DFT results

Q: What does r²SCAN+rVV10 give for the (0001) surface of Pb12Bi2Se15 (R-3m)?
A: The valence band maximum below the vacuum level is 5.50 eV.

Task: estimate the r²SCAN+rVV10 result for the (101̄) surface of Bi₂O₃ (C2/c).
Answer: valence band maximum below the vacuum level 5.17 eV

Q: What does r²SCAN give for the (100) surface of BaMg(TeO3)2 (Pa-3)?
A: The valence band maximum below the vacuum level is 5.49 eV.

Q: What does r²SCAN give for the (310) surface of Bi12TiO20 (I23)?
A: The valence band maximum below the vacuum level is 5.26 eV.

Task: estimate the r²SCAN result for the (101̄) surface of HfTe₂O₆ (C2/m).
Answer: valence band maximum below the vacuum level 5.36 eV

Task: estimate the r²SCAN result for the (105) surface of Li₂Ba₃Te₂F₄ (I4/mmm).
Answer: valence band maximum below the vacuum level 3.84 eV

Task: estimate the r²SCAN result for the (112̄0) surface of LaAlF₆ (R3̄m).
Answer: valence band maximum below the vacuum level 9.53 eV

Task: estimate the r²SCAN result for the (111) surface of Rb₂Pt (Fm3̄m).
Answer: valence band maximum below the vacuum level 2.61 eV